Calculated properties

| compound | space group | theory | remark | E_f [eV per atom] |
|---|---|---|---|---|
| Nb₄HgC₂As | P6̄m2 | PBEsol | - | -0.61 |
| Rb₂PtF₆ (rubidium hexafluoroplatinate(IV)) | P3̄m1 | PBEsol | - | -2.17 |
| intermetallic Fe₂Co₂Ni | R3m | PBEsol | - | 0.05 |
| intermetallic PtCu₃Al | Imm2 | TM | doubtful: it includes the strain energy of another functional's geometry | -0.32 |